Simulation summary

Formula & Symmetry & System & Functional & Remark & Result \\
\hline
trigonal ZrSnS2Te2 & No. 156 & - & DFT (LDA) & - & density of states within about 0.4 eV of the Fermi energy 0.303 states/eV per atom \\
trigonal HgSiN2 & No. 156 & - & DFT-PBE & doubtful & density of states within about 0.4 eV of the Fermi energy 0.104 states/eV per atom \\
ZrTi & P-6m2 & 3 + 3 superlattice & revPBE & - & density of states within about 0.4 eV of the Fermi energy 1.270 states/eV per atom \\
trigonal CoNiCu2 & No. 156 & - & DFT-PBEsol & - & density of states within about 0.4 eV of the Fermi energy 0.877 states/eV per atom; spin polarization near E_F -59.77 %; max. atomic spin moment m_s 1.769 μB \\
HfZrCN & P3m1 & 1 + 1 superlattice & DFT (r2SCAN) & - & density of states within about 0.4 eV of the Fermi energy 0.297 states/eV per atom \\
monoclinic Cd4AsPCl2 & No. 6 & periodic 2/2 multilayer & DFT-PBE & - & density of states within about 0.4 eV of the Fermi energy 0.115 states/eV per atom \\
monoclinic NbWS2Se2 & No. 6 & periodic 1/1 multilayer & DFT (r2SCAN) & - & density of states within about 0.4 eV of the Fermi energy 0.345 states/eV per atom \\
tetragonal NiAuMgZn & No. 123 & periodic 1/1 multilayer & DFT (r2SCAN) & - & density of states within about 0.4 eV of the Fermi energy 0.419 states/eV per atom \\
rhombohedral BiRuO3 & No. 161 & - & DFT-PBE & doubtful: the average over energy may be far from the value at the Fermi level itself, and can even change the other way & density of states within about 0.4 eV of the Fermi energy 0.578 states/eV per atom \\
tetragonal Zr2Ta2C2PN & No. 123 & periodic 1/1 multilayer & DFT-PBEsol & - & density of states within about 0.4 eV of the Fermi energy 0.351 states/eV per atom \\
tetragonal Be8Cu2MgCd & No. 115 & periodic 2/2 multilayer & DFT-PBEsol & - & density of states within about 0.4 eV of the Fermi energy 0.191 states/eV per atom \\
hexagonal WN & No. 194 & - & DFT-PBEsol & - & density of states within about 0.4 eV of the Fermi energy 0.330 states/eV per atom \\